DFT results

Formula & Space group & Case & Method & Volume [Å³/atom] \\
\hline
ZnIrY2 & P4/mmm, tetragonal & - & r²SCAN & 21.3 \\
BiSn2SbSe2S3 & Cm, monoclinic & - & DFT-LDA & 25.7 \\
BiSnCu2Au2 & Fmm2, orthorhombic & - & PET-OMat-S (machine-learned potential) & 19.7 \\
Al2WTi2 & C2/m, monoclinic & +2.4% isotropic strain within the (001) plane & r²SCAN & 16.5 \\
MgPd5Cu2 & I4/mmm & - & PET-MAD-S 1.6 (machine-learned potential) & 14.2 \\
PdSiS & Pca21, orthorhombic & - & PET-OMat-S (machine-learned potential) & 16.7 \\
Co5Al4Ge & P4/mmm & - & PET-OMat-S (machine-learned potential) & 11.7 \\
Bi2Ti3ZrP2 & P3m1, trigonal & - & r²SCAN & 19.6 \\
In5BP4Sb2 & Pm, monoclinic & - & PET-OMAD-S (machine-learned potential) & 25.3 \\
MgAgAlTe3 & Cm & - & r²SCAN & 31.8 \\
Ag5MgSr & I-4m2, tetragonal & +1% isotropic strain within the (001) plane & r²SCAN & 20.9 \\
NiVAs & Pnma, orthorhombic & +3% [100] uniaxial strain & HSE & 12.9 \\
TaZrK2S6 & Fm-3m, cubic & - & GGA-PBEsol & 23.5 \\
TaW4Nb5 & P4/mmm, tetragonal & - & r²SCAN+rVV10 & 16.9 \\
NiPt2Co3Fe2 & I-4m2, tetragonal & - & PET-OMat-S (machine-learned potential) & 12.4 \\
LaCuAl4Ge2 & R-3m & - & GGA-PBEsol & 19.5 \\